Computed values

1. Si impurity at the fcc Cu Σ9 (221)[1-10] symmetric tilt GB, substitutional solute on the Cu site, 5.21 atoms nm⁻²: r²SCAN closest Si-Cu approach 2.34 Å, d_min(Si-Si) 2.53 Å, Bader-analysis charge state of the silicon solute (negative = electrons gained) 0.12 e, grain boundary expansion relative to the clean boundary, measured along the boundary normal -0.04 Å